According to DFT (LDA), Na1 Pt2 Te3 [R-3m] has a formation enthalpy of -0.46 eV per atom.
According to rSCAN, La1 Li1 Te2 [R-3m] (remark: doubtful: it includes the strain energy of another functional's geometry) has a formation enthalpy of -1.59 eV per atom.
According to MACE-MPA-0 (machine-learned potential), Cs4 Cu1 O2 Rb1 Te1 [P4/mmm] has a formation enthalpy of -1.08 eV per atom.
At the MS1 level, Al8 N1 P7 [P-4m2] shows a formation enthalpy of -0.77 eV per atom.
According to AM05, N3 Ti1 W1 Zr1 [P-6] (remark: doubtful: it includes the strain energy of another functional's geometry) has a formation enthalpy of -1.18 eV per atom.
At the PET-MAD-S 1.6 (machine-learned potential) level, Rb2AsF5 [I4mm] shows a formation enthalpy of -2.68 eV per atom.
According to DFT (r2SCAN), Al4 As1 P1 Sb2 [Pmm2] has a formation enthalpy of -0.43 eV per atom.
According to DFT (r2SCAN), La4N2Te3 [C2/c] has a formation enthalpy of -1.89 eV per atom.
At the LAK level, CdPbAs2 [P-4m2] shows a formation enthalpy of -0.08 eV per atom.
At the DFT (r2SCAN) level, Al5 Co1 Hf1 [P4/mmm] shows a formation enthalpy of -0.45 eV per atom.
At the MACE-MPA-0 (machine-learned potential) level, Co1 Cu1 Ti1 W1 [Pmmm] shows a formation enthalpy of 0.05 eV per atom.
At the vdW-DF2 level, Ag1 Hf1 Sc4 [P4/mmm] shows a formation enthalpy of -0.05 eV per atom.
At the DFT (r2SCAN) level, Cu3 Fe2 [I4/mmm] shows a formation enthalpy of 0.11 eV per atom.
According to optB88-vdW, B4 Pd1 [R-3m] (remark: doubtful: it includes the strain energy of another functional's geometry) has a formation enthalpy of 0.14 eV per atom.
According to DFT (LDA), ordered Mg0.75Zn0.25S [R-3m] (remark: doubtful: it includes the strain energy of another functional's geometry) has a formation enthalpy of -1.34 eV per atom.
According to DFT (PBEsol), B6As3PSb2 [P1] has a formation enthalpy of 0.07 eV per atom.
At the r²SCAN+SOC level, Ga1 Ir1 Rh1 Ti1 [I-4m2] shows a formation enthalpy of -0.91 eV per atom.
According to DFT (PBEsol), C4 Si3 Ti1 [Amm2] has a formation enthalpy of -0.13 eV per atom.
According to MACE-MPA-0 (machine-learned potential), LaV2CoIr [Cmcm] (remark: doubtful: it relaxed to a cell whose proportions differ from the given one's by over 8%) has a formation enthalpy of -0.27 eV per atom.
At the hybrid DFT (HSE06) level, Au3 Bi1 H3 La3 P1 Sb1 [R3] shows a formation enthalpy of -0.83 eV per atom.
According to DFT (r2SCAN), As2 Ca4 Cs4 P1 Sb1 [I4mm] has a formation enthalpy of -1.03 eV per atom.
According to DFT (r2SCAN), As1 Be1 Li1 [P63/mmc] has a formation enthalpy of -0.57 eV per atom.
According to DFT (r2SCAN), Be2 S1 Te3 Zn2 [Pm] has a formation enthalpy of -0.60 eV per atom.
According to mBEEF, Mo1 Ru1 Ta1 V1 [P4mm] has a formation enthalpy of -0.33 eV per atom.
At the DFT (PBEsol) level, Cd1 Cs2 F6 Na1 [Fm-3m] shows a formation enthalpy of -2.34 eV per atom.
According to DFT (PBEsol), Ti2S [P-3m1] has a formation enthalpy of -1.04 eV per atom.
According to rMS-RPBEl, Al3 Ta2 W1 [R-3m] has a formation enthalpy of -0.14 eV per atom.
At the DFT (r2SCAN) level, β-CuAlO2 shows a formation enthalpy of -2.09 eV per atom.
According to DFT (r2SCAN), Ga2 Te5 [I4/m] has a formation enthalpy of -0.30 eV per atom.
According to MACE-MPA-0+D3(BJ) (machine-learned potential), Br3 Hf2 I1 Se4 [P1] has a formation enthalpy of -1.22 eV per atom.
At the AM05 level, B1 In3 N3 P1 [Amm2] shows a formation enthalpy of -0.10 eV per atom.
At the hybrid DFT (HSE06) level, ordered PbGe1.5Si1.5 [Pm] shows a formation enthalpy of 0.25 eV per atom.